DFT results

1. AgCdGaTe3 (I-42d), (110) surface: r2SCAN surface energy 0.3 J/m²
2. Ti₃C₂P(101̄0) (P6₃/mmc): r2SCAN surface energy 1.9 J/m²
3. Al₉Cu₂Sr(100) (I4₁/amd): r2SCAN surface energy 0.9 J/m²
4. Rh₂LiAs(100) (Fm3̄m): r2SCAN surface energy 1.2 J/m²
5. Mg2NiNb2O8 (C2/c), (11-1) surface: r2SCAN surface energy 1.2 J/m²
6. Ga₂FeHf₆(213̄0) (P6̄2m), no spin: PBEsol surface energy 2.0 J/m²
7. In2TeO6 (P42/mnm), (201) surface: r2SCAN surface energy 1.4 J/m²
8. Ni₂SmSb₂(201) (P4/nmm), no spin: r2SCAN surface energy 0.9 J/m²